When AlGe2AsO8 in Immm, orthorhombic is calculated with r²SCAN, the magnetic moment is 0.00 μB/atom. When BaPbSi in Pmn21, orthorhombic is calculated with a fit to the RPA's screening (on r²SCAN's bands), the inverse range of the screening is 1.11 Å⁻¹. We ran r²SCAN on KI in P63/mmc, hexagonal and found that its bulk modulus is 12 GPa. When KI (Fm-3m) is measured, the bulk modulus is 12 GPa (298 K). We ran r²SCAN on CuNb3O8 in P21/c, monoclinic and found that its density is 5.63 g/cm³, its energy above competing phases is 18 meV/atom and its cohesive energy is 6.40 eV/atom. We ran r²SCAN+U on Ca2FeOsO6 in Pna21 and found that its largest atomic moment is 3.87 μB, its magnetisation is 0.00 T and its lead of parallel spins over the best other order is -201 meV per magnetic atom. We ran r²SCAN on AlSi2 in I41/amd and found that its calculated band gap is 0.00 eV. When Mg5ZnGa2 in I4/mcm is calculated with r²SCAN, the volume is 19.3 Å³/atom. We ran r²SCAN on SrErNiH5 in P21/m and found that its shear modulus is 37 GPa and its Young's modulus is 93 GPa.